Calculated properties

formula, space group, system, method, result
monoclinic CdZnTeSe, "Cc, No. 9", valence-band holes, HSE06 + SOC, maximum power factor per unit relaxation time (PF/τ) for Seebeck magnitudes ≥ 100 μV/K at 300 K 5.4 ×10¹⁰ W/(m K² s)
BaSr2ZrO5, Immm, electrons, HSE06 + SOC, maximum PF/τ at 300 K 6.6 ×10¹⁰ W/(m K² s); maximum PF/τ at 600 K 19 ×10¹⁰ W/(m K² s); maximum PF/τ at 900 K 33 ×10¹⁰ W/(m K² s)